First-principles data

DFT (r2SCAN) gives tetragonal ThRuSi$_3$ in I4mm, no. 107 an electrical resistivity due to phonon scattering at 300 K in the direction of highest conductivity, calculated with r²SCAN of 22.92 micro-ohm cm.
DFT (r2SCAN) gives cubic Hf$_2$TcIr in Fm$\bar{3}$m, no. 225 an electrical resistivity due to phonon scattering at 300 K in the direction of highest conductivity, calculated with r²SCAN of 7.08 micro-ohm cm, a ρ$_{max}$/ρ$_{min}$ over crystal directions in r2SCAN of 1, a phonon-limited resistivity at 77 K from the Ziman formula (r2SCAN) of 1.00 micro-ohm cm, a temperature coefficient of the phonon-limited resistivity at 300 K in r2SCAN of 0.367 % per K, a Drude relaxation time at 300 K of 60.4 fs and a plasma energy ħω_p (r2SCAN) of 3.38 eV.